Calculations on ordered MgTe0.25Se0.75 [I-42m] (ion: Mg, by: vacancy, directions: 1) with a learned potential (on structures that it relaxed and DFT didn't) yield a migration barrier for Mg by vacancies along the easiest path, by a learned potential of 0.61 eV.